Computed values

| compound | space group | system | method | remark | result |
|---|---|---|---|---|---|
| Ir3InAl2 | P4/mmm | (110) surface, 8.4 Å film | r2SCAN meta-GGA | - | mean distance to the nearest neighbour 2.574 Å; distance between the film's outermost nuclei 7.073 Å; shortest distance between two atoms 2.491 Å |
| tetragonal InPdZr6 | I4/mmm | - | DFT (PBEsol) | without LO-TO splitting | highest zone-center phonon frequency 209 cm-1 |
| cubic InCoIrSc (110) surface | F-43m | 8.9 Å thick | r²SCAN+rVV10 | - | surface energy 2.00 J/m2 |
| La2NiGaSi2 | Imm2 | (100) surface, 8.3 Å film | DFT (PBEsol) | - | density of states within about 0.2 eV of the Fermi level 0.720 states/eV per atom |
| orthorhombic SnSCNF | Pnma | - | HSE12+SOC | - | computed widest gap near the Fermi level 3.926 eV; computed gap between filled and empty levels 3.926 eV |
| tetragonal Ga3Rh2Ru (101) surface | P4/mmm | 8.5 Å thick | HISS | doubtful: it includes the strain energy of another functional's geometry | surface energy 2.40 J/m2 |
| Mg5Zr2Ta2 | Immm | - | DFT (PBEsol) | - | bulk modulus 67 GPa |
| rhombohedral PbMgSe2 (11-20) surface | R3m | 6.0 Å thick | HSE06 hybrid DFT | - | computed smallest direct gap 2.364 eV |
| monoclinic germanium oxide (001) surface | C2/m | 10.5 Å thick | rigid-ion Morse (force field) | - | surface energy 1.44 J/m2 |
| tetragonal Ti2Sr3O6 (101) surface | I4/mmm | 7.6 Å thick | DFT (PBEsol) | - | work function 1.81 eV |
| Rb2Li4SbBi | Pmm2 | neutral Li-on-Sb antisite, 32-atom cell, from the pure elements | BEEF-vdW | doubtful: it includes the strain energy of another functional's geometry | formation energy 3.77 eV |
| PtNi5Se8 | I-4m2 | neutral Ni vacancy (6-fold site), 28-atom cell, from the pure elements | PET-OMat-S (machine-learned potential) | - | formation energy 1.74 eV |
| RuRhAl12 | Amm2 | neutral Rh vacancy, 56-atom cell | HSE06 hybrid DFT | - | density of states within about 0.4 eV of the Fermi level 0.275 states/eV per atom |
| Zr2Ta2WC5 | C2/m | (100) surface, 9.2 Å film | r²SCAN+SOC | - | density of states within about 0.2 eV of the Fermi level 0.256 states/eV per atom |
| In2Ga4Te3S3 | Cm | sheet, 1 layer | rVV10 | doubtful | electron affinity 4.58 eV |
| tetragonal Ru2CeP2 (100) surface | I4/mmm | 4.0 Å thick | BLYP | - | density of states within about 0.2 eV of the Fermi level 1.363 states/eV per atom |